DFT results

trigonal Nb₄Li₃KO₈ [P-3m1] by r²SCAN => crystallographic density D_x 5.65 g/cm3, energy relative to competing phases 13 meV per atom, cohesive energy 5.91 eV atom⁻¹
cubic perovskite HgCsCl₃ by r²SCAN+rVV10 => formation energy per atom -1.50 eV atom⁻¹
NV⁻ in 3C-SiC at (+2, +2, +2)% strain, 0.53% ¹³C and 10% ²⁹Si by VASP (HSE06) and PyCCE => isotropic part of the ¹³C hyperfine tensor at C1 47.3 MHz, mean number of nuclear memory spins per centre 0.972, T_2* 1.59 µs
ZnCrO4 [I-4] by r²SCAN+U => cell volume per atom 18.9 Å^3/atom
Ba2SnP2 [Pnma] by r²SCAN+rVV10 => magnetic moment per atom 0.00 μ_B/atom
ATS-type AlPO4 at 310 K and 0.7 bar, Xe alone by VASP (rev-vdW-DF2) => heat of adsorption 23.1 kJ/mol, activation barrier for intracrystalline diffusion 1.81 RT
(01-13)-oriented trigonal Th₂PtN₂ surface [P-3m1] by r²SCAN => specific surface energy 1.08 J m⁻²
RaRh [P63/mmc] by r²SCAN => crystallographic density D_x 8.49 g/cm3, energy relative to competing phases 45 meV per atom, cohesive energy 3.51 eV atom⁻¹, total DOS at the Fermi energy 0.51 per eV per atom
orthorhombic Al₂CaBa₂Si₂ [Immm] by GGA-PBE => magnetic moment per atom 0.00 μ_B/atom
SiMe3(N1CCC1), 200 °C by our DFT code (PBE-D3) => transition-state (TS) energy for the reaction on oxide 0.22 eV, ΔE_rxn on oxide -0.65 eV
zinc-doped GaAs with a dopant concentration of 10^20.5 cm⁻³, annealed at 500 °C after growth at 1000 °C, an anion share of 0.8 and a hydrogen partial pressure of 10^−2 bar by VASP (PBEsol with hybrid band edges) => log10 hole carrier concentration (cm-3) 20.32, log₁₀(solubility/cm⁻³) 20.49, chemical-potential supersaturation 0.00305 eV
(11-20)-oriented trigonal Ga₃Ni₂ surface [P-3m1], non-spin-polarized by r²SCAN => specific surface energy 1.41 J m⁻²